Calculated properties

At the r2SCAN level, Li5AmO6 [C2/m, monoclinic] shows a number of 6d electrons per americium atom in filled states of 1.7, an occupied Am 6d band centre relative to the VBM of -4.18 eV, a number of 5f electrons per americium atom in filled states of 5.8, an occupied Am 5f band centre relative to the VBM of -2.46 eV, a number of 2p electrons per oxygen atom in filled states of 4.8 and an occupied O 2p band centre relative to the VBM of -2.73 eV. According to r2SCAN, KTiTaO5 [Pnma, orthorhombic] has a number of 3p electrons per potassium atom in filled states of 6.0, an occupied K 3p band centre relative to the VBM of -11.22 eV, a number of 3d electrons per titanium atom in filled states of 2.0, an occupied Ti 3d band centre relative to the VBM of -2.73 eV, a number of 5d electrons per tantalum atom in filled states of 2.4 and an occupied Ta 5d band centre relative to the VBM of -3.14 eV. At the r2SCAN level, Y6GaAs2Se3 [C2/m] shows a number of 4d electrons per yttrium atom in filled states of 2.0, a number of 4s electrons per gallium atom in filled states of 1.2, an occupied Ga 4s band center relative to the Fermi level of -6.07 eV, a number of 4p electrons per gallium atom in filled states of 2.5, an occupied Ga 4p band center relative to the Fermi level of -1.17 eV and a number of 4s electrons per arsenic atom in filled states of 1.5. According to r2SCAN+rVV10, ordered Cd0.5Zn0.5Te [P3m1, trigonal] has a number of 4d electrons per cadmium atom in filled states of 10, an occupied Cd 4d band centre relative to the VBM of -8.46 eV, a number of 3d electrons per zinc atom in filled states of 10, an occupied Zn 3d band centre relative to the VBM of -6.98 eV, a number of 5s electrons per tellurium atom in filled states of 1.9 and an occupied Te 5s band centre relative to the VBM of -11.09 eV.